Relaxed structures from a DFT study of Si on C's site at the C core of the basal 30° Shockley partial in SiC (P63mc)

They can include metastable forms and reference structures, such as a clean host or a free molecule. Learned potentials proposed many of the starting structures, and made any amorphous part.

The defect in the dipole's cell (C447Si449), relaxed in r2SCAN:
896
Lattice="19.1785 -20.1684 -0.681 18.2296 20.1684 0.7312 0 0 12.3107" pbc="T T T"
Si 20.823 -2.2 0.13
C 15.413 -0.327 0.08
Si 12.119 0.365 0.069
C 17.266 -17.957 0.192
Si 20.828 -17.331 0.197
C 20.9 -5.353 0.24
Si 19.109 -4.729 0.226
C 19.058 -2.834 0.154
C 24.435 -2.8 0.183
Si 15.498 -2.219 0.186
Si 26.211 -2.137 0.196
C 15.551 -15.435 0.285
C 20.882 -15.44 0.25
Si 19.109 -14.808 0.26
C 19.139 -12.913 0.291
C 24.493 -12.913 0.316
Si 15.585 -12.291 0.324
Si 20.923 -12.287 0.292
C 15.594 -10.407 0.323
C 20.932 -10.396 0.302
Si 17.37 -9.773 0.301
Si 22.713 -9.76 0.324
C 17.364 -7.88 0.282
C 22.707 -7.859 0.317
Si 15.585 -7.264 0.296
Si 20.92 -7.243 0.282
C 15.566 -5.377 0.267
Si 13.784 -4.761 0.305
Si 24.475 -4.696 0.277
C 13.745 -2.863 0.265
C 13.806 -12.906 0.363
C 10.258 -10.396 0.426
C 26.287 -10.399 0.385
Si 12.038 -9.781 0.374
C 12.035 -7.9 0.354
Si 10.253 -7.296 0.415
Si 26.286 -7.21 0.392
C 10.249 -5.422 0.42
C 26.282 -5.299 0.358
Si 10.227 -2.508 0.388
Si 28.071 -9.765 0.452
C 28.067 -7.853 0.478
Si 8.454 -4.828 0.504
Si 29.895 -4.698 0.543
C 31.673 -5.35 0.597
C 8.439 -2.971 0.558
C 29.94 -2.801 0.603
C 3.215 -2.845 0.667
Si 4.993 -2.224 0.652
Si 31.753 -2.192 0.69
C 5.067 -0.326 0.749
Si 8.495 0.37 0.721
C 31.879 -0.298 0.837
Si 3.316 0.314 0.776
Si 35.417 0.321 0.838
Si 30.142 0.343 0.91
C 3.417 2.205 0.876
C 8.789 2.21 1.03
C 30.202 2.241 1.025
Si 7.013 2.838 0.954
Si 33.737 2.845 0.961
C 7.067 4.721 1.001
Si 5.288 5.358 0.967
Si 7.109 7.866 1.042
Si 28.481 2.97 1.141
Si 10.699 5.306 1.129
Si 32.016 5.373 1.069
C 10.69 7.219 1.127
C 28.491 4.825 1.162
Si 26.711 5.418 1.24
C 26.709 7.294 1.231
Si 12.474 7.859 1.209
Si 28.488 7.9 1.171
C 12.465 9.758 1.217
Si 24.925 10.393 1.227
C 24.927 12.273 1.223
Si 12.473 12.925 1.249
C 25.001 2.251 1.314
C 12.505 4.71 1.27
C 23.184 4.752 1.321
Si 16.082 5.353 1.328
Si 21.407 5.372 1.342
C 16.055 7.249 1.285
C 21.385 7.264 1.309
Si 17.83 7.878 1.304
Si 23.154 7.894 1.284
C 17.819 9.767 1.293
C 23.149 9.773 1.266
Si 14.25 10.393 1.263
Si 19.597 10.399 1.293
C 14.253 12.293 1.283
C 19.603 12.292 1.3
Si 17.827 12.916 1.309
Si 23.157 12.905 1.27
C 17.851 14.805 1.34
C 23.171 14.788 1.301
Si 16.08 15.439 1.339
Si 21.407 15.43 1.338
Si 25.078 0.352 1.436
C 14.357 2.196 1.424
C 19.714 2.216 1.426
Si 12.544 2.823 1.366
Si 17.927 2.839 1.425
Si 23.227 2.864 1.37
C 17.87 4.728 1.358
C 16.129 17.334 1.401
Si 17.918 17.964 1.418
C 23.348 -0.298 1.524
Si 19.818 0.321 1.532
C 17.997 19.859 1.496
C 18.072 -0.321 1.572
Si 14.505 0.301 1.619
C 19.925 -17.958 1.722
Si 18.162 -17.328 1.74
C 16.4 -2.847 1.725
C 21.735 -2.823 1.692
Si 18.157 -2.21 1.681
Si 23.505 -2.182 1.687
C 12.742 -0.35 1.727
C 18.212 -15.439 1.794
Si 16.444 -14.806 1.824
Si 21.785 -14.81 1.8
C 21.815 -12.912 1.83
Si 18.25 -12.29 1.834
C 18.26 -10.402 1.839
Si 20.039 -9.767 1.838
C 14.7 -7.888 1.844
C 20.032 -7.871 1.823
Si 18.25 -7.253 1.814
C 18.229 -5.365 1.777
C 23.584 -5.334 1.818
Si 16.446 -4.741 1.788
Si 21.785 -4.718 1.773
C 27.208 -2.721 1.815
Si 12.841 -2.24 1.802
C 16.47 -12.914 1.854
Si 12.924 -12.279 1.913
Si 23.602 -12.287 1.853
C 12.929 -10.402 1.905
C 23.608 -10.392 1.87
Si 14.705 -9.776 1.865
Si 25.393 -9.757 1.915
C 25.388 -7.846 1.92
Si 12.919 -7.278 1.88
Si 23.598 -7.229 1.861
C 12.906 -5.396 1.863
Si 27.192 -4.654 1.903
Si 9.364 -9.782 1.974
C 9.361 -7.908 1.961
Si 7.584 -7.294 2.028
Si 28.966 -7.222 2.035
Si 11.127 -4.797 1.957
C 11.093 -2.887 1.979
C 7.587 -5.425 2.058
C 28.976 -5.317 2.051
Si 5.831 -4.758 2.109
Si 7.643 -2.267 2.128
Si 29.052 -2.16 2.144
Si 32.581 -4.722 2.16
C 5.861 -2.862 2.171
C 32.631 -2.825 2.228
Si 2.342 -2.209 2.217
Si 34.429 -2.201 2.267
C 7.741 -0.364 2.257
C 2.413 -0.313 2.295
Si 0.66 0.319 2.317
Si 5.974 0.296 2.304
Si 27.637 0.549 2.347
C 34.517 -0.306 2.366
Si 32.76 0.329 2.402
Si 4.326 2.829 2.436
C 29.275 -0.294 2.454
C 6.102 2.187 2.455
C 32.843 2.219 2.496
C 4.384 4.722 2.49
Si 9.768 2.753 2.635
Si 31.091 2.86 2.566
C 9.79 4.663 2.635
C 31.125 4.748 2.614
Si 7.994 5.322 2.565
C 8.006 7.231 2.588
C 27.622 2.368 2.704
Si 29.37 5.416 2.694
C 29.377 7.292 2.703
Si 9.793 7.855 2.656
C 9.787 9.76 2.681
Si 11.57 10.396 2.747
Si 25.854 2.917 2.824
C 25.829 4.789 2.797
Si 13.402 5.344 2.807
Si 24.056 5.395 2.844
C 13.379 7.242 2.765
C 24.043 7.279 2.82
Si 15.158 7.871 2.812
Si 20.495 7.884 2.846
Si 25.818 7.899 2.777
C 15.146 9.763 2.808
C 20.486 9.77 2.83
C 25.815 9.772 2.759
Si 16.927 10.396 2.829
Si 22.262 10.4 2.81
C 11.57 12.303 2.773
C 16.932 12.293 2.843
C 22.266 12.288 2.812
Si 15.153 12.917 2.831
Si 20.494 12.914 2.84
C 11.605 2.145 2.889
C 22.362 2.229 2.929
C 15.197 4.72 2.87
C 20.531 4.736 2.892
Si 18.75 5.362 2.889
C 18.723 7.256 2.85
C 15.177 14.808 2.863
C 20.514 14.801 2.871
Si 18.747 15.436 2.889
C 18.791 17.33 2.946
C 26.058 -0.248 2.989
Si 22.453 0.335 3.044
C 17.05 2.208 2.975
Si 15.252 2.83 2.952
Si 20.583 2.848 2.951
C 15.439 -0.336 3.14
C 20.709 -0.312 3.09
Si 17.175 0.311 3.092
C 19.057 -2.835 3.234
Si 20.821 -2.199 3.21
C 17.266 -17.957 3.269
Si 20.826 -17.33 3.275
C 20.882 -15.44 3.329
Si 19.109 -14.808 3.338
C 15.569 -5.38 3.342
C 20.899 -5.354 3.319
Si 19.109 -4.73 3.305
C 13.755 -2.872 3.327
C 24.452 -2.788 3.26
Si 15.505 -2.225 3.255
Si 26.239 -2.118 3.279
Si 11.803 0.261 3.285
C 15.551 -15.435 3.362
C 13.806 -12.906 3.441
C 19.139 -12.913 3.369
C 24.497 -12.919 3.393
Si 15.585 -12.29 3.4
Si 20.923 -12.288 3.37
C 15.594 -10.407 3.399
C 20.932 -10.397 3.38
Si 17.37 -9.773 3.378
Si 22.713 -9.761 3.402
C 12.034 -7.9 3.431
C 17.365 -7.881 3.359
C 22.707 -7.861 3.395
Si 15.586 -7.265 3.373
Si 20.92 -7.244 3.361
C 26.284 -5.299 3.434
Si 13.79 -4.764 3.38
Si 24.481 -4.689 3.354
C 10.257 -10.395 3.504
C 26.287 -10.4 3.464
Si 12.038 -9.781 3.45
Si 28.071 -9.765 3.53
Si 10.251 -7.301 3.487
Si 26.286 -7.21 3.469
C 10.245 -5.434 3.496
C 28.067 -7.853 3.555
Si 8.474 -4.801 3.585
Si 29.894 -4.699 3.626
C 8.471 -2.922 3.647
Si 10.229 -2.328 3.596
C 31.672 -5.35 3.675
C 3.21 -2.846 3.741
C 29.936 -2.803 3.693
Si 4.986 -2.222 3.726
Si 31.747 -2.187 3.775
C 5.051 -0.326 3.81
Si 3.307 0.314 3.844
C 31.859 -0.294 3.933
Si 8.582 0.264 3.859
Si 35.418 0.321 3.916
Si 30.102 0.351 4.005
C 3.415 2.205 3.954
Si 7.027 2.807 4.03
Si 33.737 2.846 4.039
Si 5.294 5.348 4.046
C 10.217 -0.509 4.14
C 8.807 2.142 4.097
C 30.205 2.239 4.109
C 7.078 4.7 4.079
Si 32.017 5.373 4.146
Si 7.11 7.865 4.121
Si 28.475 2.926 4.228
C 28.486 4.801 4.244
Si 10.702 5.306 4.203
C 10.693 7.219 4.204
Si 28.487 7.902 4.25
C 12.506 4.694 4.332
Si 26.713 5.412 4.318
C 26.71 7.291 4.309
Si 12.475 7.86 4.287
C 12.465 9.759 4.295
C 23.148 9.773 4.343
Si 14.25 10.393 4.34
Si 24.925 10.392 4.306
C 24.925 12.271 4.304
Si 12.472 12.925 4.327
Si 23.156 12.904 4.347
C 25.002 2.26 4.388
Si 12.54 2.8 4.423
Si 23.229 2.865 4.445
C 17.87 4.727 4.436
C 23.184 4.753 4.398
Si 16.082 5.352 4.406
Si 21.407 5.373 4.419
C 16.055 7.249 4.363
C 21.385 7.264 4.387
Si 17.83 7.878 4.382
Si 23.154 7.894 4.361
C 17.819 9.766 4.37
Si 19.597 10.399 4.37
C 14.253 12.293 4.36
C 19.603 12.292 4.378
Si 17.827 12.915 4.387
C 17.851 14.805 4.418
C 23.169 14.788 4.377
Si 16.08 15.438 4.417
Si 21.405 15.429 4.414
Si 25.118 0.369 4.496
C 14.363 2.192 4.491
C 19.713 2.215 4.505
Si 17.925 2.837 4.504
C 16.129 17.333 4.478
Si 17.918 17.964 4.496
C 23.37 -0.289 4.585
Si 19.812 0.32 4.613
C 17.996 19.859 4.574
C 12.854 -0.368 4.739
C 18.062 -0.321 4.654
Si 14.548 0.296 4.657
C 19.925 -17.959 4.8
Si 18.161 -17.329 4.818
Si 21.788 -4.717 4.849
C 16.395 -2.847 4.805
C 21.739 -2.821 4.767
Si 18.154 -2.21 4.76
Si 23.51 -2.174 4.759
C 18.212 -15.439 4.872
Si 16.443 -14.806 4.902
Si 21.785 -14.809 4.878
C 16.469 -12.913 4.932
C 21.816 -12.912 4.907
Si 18.25 -12.29 4.912
Si 23.605 -12.292 4.931
C 18.26 -10.402 4.917
C 23.61 -10.395 4.948
Si 14.708 -9.78 4.943
Si 20.039 -9.768 4.916
C 14.707 -7.897 4.921
C 20.032 -7.872 4.901
Si 18.249 -7.254 4.892
Si 23.599 -7.229 4.937
C 12.93 -5.424 4.939
C 18.228 -5.366 4.855
C 23.586 -5.334 4.892
Si 16.443 -4.741 4.867
C 27.199 -2.731 4.896
Si 12.879 -2.265 4.872
Si 12.924 -12.278 4.99
C 12.93 -10.401 4.982
Si 25.394 -9.758 4.993
C 9.362 -7.901 5.04
C 25.389 -7.846 4.998
Si 12.931 -7.292 4.958
Si 11.155 -4.845 5.015
Si 27.19 -4.657 4.982
C 11.17 -3.014 5.016
Si 9.364 -9.779 5.053
Si 7.586 -7.284 5.102
Si 28.965 -7.224 5.113
C 7.587 -5.41 5.127
C 28.974 -5.321 5.13
Si 5.825 -4.759 5.185
Si 32.582 -4.723 5.237
C 5.838 -2.871 5.245
Si 7.598 -2.254 5.203
Si 29.023 -2.148 5.223
C 32.635 -2.828 5.303
Si 2.344 -2.209 5.296
Si 34.431 -2.201 5.343
C 7.606 -0.36 5.305
C 2.418 -0.313 5.374
C 34.524 -0.306 5.441
Si 0.661 0.318 5.396
Si 5.917 0.303 5.375
C 29.163 -0.263 5.515
Si 32.772 0.33 5.471
C 6.094 2.189 5.532
Si 4.326 2.833 5.514
C 32.847 2.22 5.573
Si 31.095 2.862 5.64
C 4.384 4.723 5.569
Si 8.002 5.312 5.64
Si 9.8 2.74 5.695
C 9.798 4.655 5.707
C 31.126 4.75 5.691
C 8.008 7.224 5.665
Si 9.793 7.853 5.734
C 27.593 2.371 5.778
Si 29.372 5.418 5.763
C 13.377 7.234 5.84
C 29.378 7.293 5.777
C 9.787 9.758 5.759
C 25.815 9.773 5.836
Si 11.57 10.396 5.825
C 10.245 -0.518 5.902
Si 25.84 2.927 5.899
C 15.195 4.716 5.947
C 25.823 4.796 5.877
Si 13.398 5.331 5.88
Si 24.053 5.398 5.922
C 18.724 7.256 5.928
C 24.042 7.282 5.898
Si 15.156 7.869 5.889
Si 20.496 7.884 5.924
Si 25.818 7.899 5.854
C 15.144 9.761 5.885
C 20.486 9.77 5.908
Si 16.926 10.395 5.907
Si 22.262 10.4 5.887
C 11.569 12.303 5.851
C 16.931 12.291 5.921
C 22.266 12.289 5.89
Si 15.153 12.916 5.909
Si 20.494 12.914 5.918
C 15.178 14.807 5.94
C 20.514 14.801 5.949
C 25.951 -0.286 6.046
C 11.643 2.155 5.954
C 22.367 2.229 6.006
Si 15.244 2.825 6.026
Si 20.586 2.847 6.028
C 20.533 4.736 5.97
Si 18.751 5.362 5.966
Si 18.746 15.436 5.967
C 18.791 17.33 6.025
Si 22.467 0.335 6.112
Si 27.592 0.553 6.141
C 17.044 2.207 6.053
C 15.414 -0.332 6.229
C 20.72 -0.312 6.163
Si 11.877 0.263 6.188
Si 17.161 0.311 6.179
C 17.265 -17.957 6.348
C 19.061 -2.836 6.309
C 24.435 -2.8 6.339
Si 15.502 -2.222 6.339
Si 20.825 -2.2 6.286
Si 20.828 -17.331 6.353
C 15.55 -15.435 6.441
C 20.883 -15.441 6.406
Si 19.11 -14.808 6.416
C 19.139 -12.913 6.446
Si 20.924 -12.289 6.447
C 17.364 -7.881 6.438
Si 20.921 -7.244 6.438
C 15.568 -5.38 6.422
C 20.901 -5.354 6.395
Si 19.111 -4.73 6.381
Si 24.475 -4.696 6.432
C 13.754 -2.868 6.418
Si 26.211 -2.138 6.351
C 13.805 -12.906 6.519
C 24.501 -12.925 6.471
Si 15.584 -12.29 6.479
C 15.593 -10.406 6.479
C 20.932 -10.397 6.458
C 26.288 -10.402 6.541
Si 12.037 -9.78 6.529
Si 17.37 -9.773 6.456
Si 22.714 -9.761 6.479
C 12.034 -7.898 6.508
C 22.708 -7.86 6.472
Si 15.585 -7.264 6.451
Si 26.286 -7.21 6.548
C 26.282 -5.299 6.514
Si 13.788 -4.761 6.46
Si 10.253 -2.326 6.486
C 10.258 -10.397 6.581
Si 28.071 -9.766 6.608
C 28.067 -7.854 6.633
Si 10.252 -7.295 6.569
C 10.248 -5.425 6.571
Si 8.479 -4.79 6.652
Si 29.895 -4.698 6.699
C 8.486 -2.909 6.693
C 31.673 -5.35 6.752
C 3.212 -2.846 6.822
C 29.94 -2.801 6.759
Si 4.988 -2.223 6.807
Si 31.753 -2.192 6.845
Si 8.657 0.244 6.752
C 5.049 -0.328 6.901
Si 3.307 0.313 6.932
C 31.879 -0.298 6.992
Si 35.415 0.321 6.994
C 3.417 2.204 7.032
Si 30.142 0.343 7.065
Si 7.047 2.787 7.1
Si 33.736 2.845 7.117
Si 5.301 5.339 7.123
C 8.848 2.112 7.154
C 30.202 2.241 7.18
C 7.089 4.685 7.155
Si 32.016 5.373 7.224
Si 7.111 7.862 7.198
Si 28.481 2.97 7.297
C 28.491 4.825 7.318
Si 10.701 5.3 7.281
C 10.692 7.215 7.282
Si 28.488 7.9 7.327
C 12.503 4.69 7.412
Si 26.711 5.418 7.395
C 16.055 7.249 7.439
C 26.709 7.294 7.387
Si 12.474 7.858 7.362
Si 23.155 7.895 7.439
C 12.465 9.757 7.372
C 17.819 9.766 7.448
C 23.149 9.774 7.421
Si 14.249 10.392 7.418
Si 19.597 10.399 7.448
Si 24.926 10.395 7.383
C 14.253 12.292 7.438
C 24.926 12.276 7.379
Si 12.472 12.924 7.404
Si 23.156 12.906 7.425
C 25.002 2.251 7.47
Si 12.536 2.794 7.504
Si 23.228 2.864 7.526
C 17.871 4.728 7.512
C 23.185 4.752 7.477
Si 16.083 5.353 7.481
Si 21.407 5.372 7.497
C 21.385 7.264 7.465
Si 17.83 7.877 7.459
C 19.602 12.292 7.456
Si 17.827 12.915 7.464
C 17.85 14.805 7.496
C 23.17 14.789 7.456
Si 16.079 15.438 7.495
Si 21.406 15.429 7.493
Si 25.078 0.352 7.592
C 14.353 2.192 7.572
C 19.715 2.216 7.58
Si 17.927 2.838 7.578
C 16.128 17.334 7.556
Si 17.916 17.964 7.574
C 18.077 -0.322 7.721
C 23.349 -0.298 7.68
Si 14.477 0.297 7.737
Si 19.82 0.32 7.685
C 17.993 19.859 7.653
C 21.735 -2.823 7.848
Si 18.159 -2.211 7.835
Si 23.505 -2.182 7.843
C 12.698 -0.353 7.815
C 19.925 -17.959 7.877
Si 18.162 -17.328 7.895
C 18.212 -15.439 7.949
C 18.23 -5.366 7.932
Si 16.447 -4.742 7.942
Si 21.785 -4.718 7.929
C 16.403 -2.849 7.879
Si 12.84 -2.24 7.946
Si 16.444 -14.806 7.979
Si 21.789 -14.813 7.954
C 16.47 -12.914 8.009
C 21.817 -12.914 7.984
Si 18.251 -12.29 7.989
Si 23.605 -12.292 8.007
C 18.26 -10.402 7.994
C 23.61 -10.395 8.025
Si 14.704 -9.775 8.02
Si 20.039 -9.767 7.993
C 14.698 -7.886 7.999
C 20.032 -7.872 7.978
Si 12.917 -7.274 8.035
Si 18.25 -7.254 7.969
Si 23.599 -7.229 8.016
C 12.901 -5.39 8.016
C 23.584 -5.334 7.973
C 27.208 -2.721 7.971
Si 12.924 -12.278 8.068
C 12.929 -10.402 8.06
Si 9.364 -9.781 8.128
Si 25.394 -9.758 8.07
C 9.36 -7.907 8.114
C 25.389 -7.847 8.076
Si 11.122 -4.775 8.086
Si 27.192 -4.654 8.059
C 11.085 -2.863 8.079
Si 7.588 -7.281 8.177
Si 28.966 -7.223 8.19
C 7.595 -5.404 8.2
C 28.976 -5.317 8.207
Si 5.834 -4.754 8.261
Si 32.581 -4.722 8.316
C 5.866 -2.861 8.319
Si 7.65 -2.26 8.271
Si 29.052 -2.16 8.299
C 7.766 -0.367 8.328
C 32.63 -2.825 8.383
Si 2.341 -2.209 8.373
Si 34.429 -2.201 8.423
Si 5.992 0.289 8.424
C 2.408 -0.314 8.45
C 34.517 -0.306 8.522
Si 0.658 0.319 8.473
Si 27.637 0.549 8.502
C 29.275 -0.294 8.61
Si 32.76 0.329 8.558
C 6.116 2.176 8.604
Si 4.336 2.823 8.588
C 4.391 4.716 8.645
C 32.843 2.219 8.651
Si 31.091 2.86 8.721
Si 8.002 5.311 8.718
C 8.008 7.223 8.742
Si 9.791 2.73 8.781
C 9.795 4.649 8.785
C 31.124 4.748 8.769
Si 29.37 5.416 8.849
Si 9.793 7.852 8.811
C 9.787 9.757 8.836
C 27.622 2.368 8.86
C 13.379 7.239 8.915
C 29.377 7.292 8.858
Si 25.818 7.899 8.932
C 25.815 9.772 8.913
Si 11.57 10.395 8.902
C 11.57 12.302 8.928
C 11.627 2.152 9.048
Si 25.854 2.917 8.979
C 15.197 4.718 9.02
C 20.53 4.736 9.048
C 25.829 4.789 8.953
Si 13.402 5.34 8.952
Si 18.749 5.362 9.044
Si 24.056 5.395 8.999
C 18.723 7.256 9.005
C 24.044 7.279 8.976
Si 15.157 7.87 8.966
Si 20.495 7.884 9.001
C 15.145 9.762 8.963
C 20.486 9.77 8.985
Si 16.926 10.396 8.985
Si 22.262 10.4 8.965
C 16.932 12.292 8.998
C 22.266 12.288 8.967
Si 15.152 12.916 8.987
Si 20.494 12.914 8.995
C 15.177 14.808 9.018
C 20.513 14.8 9.026
Si 18.746 15.435 9.044
C 26.058 -0.248 9.145
C 17.051 2.207 9.125
C 22.362 2.229 9.084
Si 15.253 2.828 9.098
Si 20.583 2.848 9.106
C 18.79 17.329 9.102
C 20.708 -0.312 9.245
Si 17.174 0.311 9.232
Si 22.453 0.335 9.2
C 15.438 -0.335 9.264
C 17.266 -17.957 9.425
Si 20.829 -17.331 9.428
C 19.056 -2.835 9.39
C 24.452 -2.788 9.415
Si 15.503 -2.223 9.403
Si 20.82 -2.199 9.365
Si 26.239 -2.118 9.435
Si 11.826 0.268 9.379
C 15.551 -15.435 9.518
C 20.883 -15.441 9.482
Si 19.11 -14.808 9.493
C 19.139 -12.913 9.523
C 24.498 -12.921 9.549
Si 20.923 -12.288 9.524
C 20.932 -10.397 9.535
Si 17.37 -9.773 9.533
C 17.365 -7.881 9.514
C 22.706 -7.861 9.55
Si 15.586 -7.264 9.528
Si 20.92 -7.244 9.516
C 15.568 -5.379 9.496
C 20.899 -5.354 9.474
Si 13.788 -4.762 9.532
Si 19.108 -4.729 9.46
Si 24.481 -4.689 9.509
C 13.752 -2.869 9.476
C 13.806 -12.906 9.596
Si 15.585 -12.29 9.555
C 15.594 -10.407 9.553
C 26.288 -10.401 9.618
Si 12.037 -9.78 9.605
Si 22.713 -9.761 9.556
C 12.034 -7.899 9.585
Si 10.251 -7.298 9.636
Si 26.286 -7.21 9.624
C 10.246 -5.43 9.636
C 26.284 -5.299 9.589
C 10.257 -10.394 9.659
Si 28.071 -9.766 9.685
C 28.067 -7.854 9.71
Si 8.476 -4.796 9.738
Si 10.239 -2.334 9.696
C 31.672 -5.35 9.831
Si 29.894 -4.7 9.781
C 8.475 -2.917 9.798
C 29.936 -2.803 9.849
C 3.215 -2.845 9.894
Si 4.993 -2.222 9.876
Si 31.747 -2.187 9.93
C 5.065 -0.326 9.947
Si 8.576 0.267 9.926
C 10.23 -0.496 10.009
Si 3.316 0.313 9.991
C 31.859 -0.294 10.089
Si 35.418 0.321 10.072
C 3.42 2.204 10.106
Si 30.102 0.351 10.16
C 8.813 2.135 10.242
Si 7.033 2.805 10.183
Si 33.737 2.845 10.194
C 7.081 4.698 10.235
Si 5.297 5.346 10.201
C 30.205 2.239 10.264
Si 32.017 5.373 10.301
Si 7.111 7.864 10.275
Si 28.475 2.926 10.384
C 28.486 4.801 10.399
Si 10.703 5.301 10.357
C 10.691 7.216 10.358
Si 12.475 7.857 10.44
Si 28.487 7.903 10.405
C 12.465 9.757 10.45
C 25.001 2.26 10.544
C 12.512 4.707 10.482
Si 26.713 5.413 10.473
C 16.054 7.248 10.517
C 21.385 7.264 10.542
C 26.71 7.291 10.464
Si 17.829 7.877 10.537
Si 23.154 7.894 10.516
C 17.819 9.766 10.526
C 23.149 9.773 10.498
Si 14.249 10.392 10.495
Si 19.597 10.399 10.526
Si 24.926 10.394 10.458
C 14.253 12.292 10.516
C 19.603 12.292 10.534
C 24.926 12.274 10.452
Si 12.472 12.924 10.482
Si 17.827 12.915 10.542
Si 23.157 12.906 10.5
C 23.17 14.789 10.529
C 14.377 2.197 10.643
Si 12.561 2.822 10.572
Si 23.228 2.865 10.601
C 17.868 4.726 10.591
C 23.184 4.753 10.554
Si 16.08 5.351 10.56
Si 21.407 5.373 10.574
C 17.851 14.805 10.574
Si 16.08 15.438 10.572
Si 21.407 15.43 10.568
C 16.13 17.333 10.633
C 23.368 -0.289 10.74
Si 25.117 0.369 10.652
C 19.712 2.215 10.66
Si 17.924 2.837 10.658
Si 17.918 17.964 10.651
C 17.997 19.859 10.731
C 12.899 -0.359 10.845
C 18.055 -0.32 10.805
Si 14.581 0.3 10.787
Si 19.808 0.32 10.766
C 21.738 -2.82 10.922
Si 18.15 -2.209 10.914
Si 23.51 -2.174 10.915
C 19.928 -17.959 10.954
Si 18.163 -17.329 10.973
C 18.213 -15.44 11.027
Si 21.784 -14.808 11.031
Si 18.248 -7.253 11.047
C 18.226 -5.364 11.01
C 23.585 -5.334 11.048
Si 16.44 -4.739 11.021
Si 21.787 -4.716 11.005
C 16.389 -2.843 10.959
Si 12.877 -2.259 11.022
Si 16.444 -14.806 11.057
C 16.47 -12.913 11.087
C 21.814 -12.911 11.062
Si 12.925 -12.278 11.145
Si 18.25 -12.29 11.067
Si 23.602 -12.287 11.084
C 12.93 -10.401 11.137
C 18.26 -10.402 11.072
C 23.609 -10.392 11.102
Si 14.709 -9.781 11.098
Si 20.038 -9.767 11.071
Si 25.393 -9.757 11.147
C 14.709 -7.899 11.077
C 20.031 -7.871 11.056
Si 12.934 -7.295 11.113
Si 23.599 -7.229 11.092
C 12.935 -5.43 11.094
Si 27.19 -4.657 11.137
C 11.171 -3.033 11.141
C 27.199 -2.731 11.052
Si 9.366 -9.777 11.207
C 9.364 -7.899 11.193
C 25.389 -7.845 11.153
Si 11.161 -4.859 11.154
Si 7.585 -7.29 11.252
Si 28.965 -7.224 11.268
C 7.584 -5.421 11.275
C 28.974 -5.321 11.285
Si 5.825 -4.76 11.338
Si 32.582 -4.723 11.392
C 5.84 -2.872 11.398
Si 7.606 -2.263 11.364
Si 2.349 -2.209 11.45
Si 29.023 -2.148 11.378
C 7.618 -0.358 11.436
C 32.636 -2.828 11.459
Si 34.431 -2.201 11.499
C 2.429 -0.313 11.527
Si 0.668 0.318 11.55
Si 5.922 0.304 11.517
C 34.524 -0.306 11.596
Si 32.772 0.33 11.626
C 29.162 -0.263 11.671
C 6.095 2.195 11.686
C 32.847 2.22 11.728
Si 4.325 2.835 11.667
C 4.382 4.725 11.723
Si 31.096 2.862 11.795
C 31.126 4.75 11.846
Si 7.999 5.318 11.796
C 8.008 7.228 11.82
Si 10.21 -0.455 11.934
C 27.592 2.371 11.933
Si 9.796 2.736 11.863
C 9.798 4.655 11.864
Si 29.372 5.418 11.918
C 29.378 7.294 11.932
Si 9.793 7.854 11.888
C 9.788 9.759 11.914
C 25.823 4.796 12.032
Si 13.398 5.337 12.038
C 13.377 7.237 11.996
Si 15.156 7.869 12.045
Si 25.818 7.901 12.008
C 15.145 9.762 12.04
C 25.816 9.775 11.99
Si 11.57 10.395 11.98
Si 22.262 10.4 12.042
C 11.57 12.302 12.006
C 22.267 12.289 12.044
C 11.688 2.22 12.117
Si 25.839 2.927 12.054
C 15.194 4.717 12.104
C 20.531 4.736 12.125
Si 18.749 5.362 12.122
Si 24.052 5.399 12.077
C 18.723 7.256 12.083
C 24.042 7.282 12.053
Si 20.495 7.884 12.079
C 20.486 9.77 12.063
Si 16.926 10.395 12.062
C 16.932 12.292 12.076
Si 15.153 12.916 12.064
Si 20.495 12.914 12.072
C 15.178 14.807 12.096
C 20.516 14.802 12.104
Si 18.748 15.436 12.122
C 25.951 -0.286 12.201
C 17.046 2.208 12.21
C 22.365 2.229 12.161
Si 15.248 2.827 12.183
Si 20.585 2.847 12.183
C 18.794 17.331 12.18
C 20.716 -0.312 12.318
Si 17.162 0.312 12.337
Si 22.464 0.335 12.267
Si 27.592 0.553 12.296
